First-principles data

| Crystal | Symmetry | Case | Theory | Shortest Pd–O bond length, q = +3 [Å] | Palladium displacement from the lattice site in the +3 charge state [Å] | Shortest Pd–O bond length, q = +2 [Å] | Palladium displacement from the lattice site in the +2 charge state [Å] | Shortest Pd–O bond length, q = +1 [Å] | Palladium displacement from the lattice site in the +1 charge state [Å] |
|---|---|---|---|---|---|---|---|---|---|
| MgAl2O4 spinel | Fd-3m | Pd on Mg's site | DD-RSH-CAM | 1.85 | 0.11 | 1.86 | 0.12 | 1.98 | 0.00 |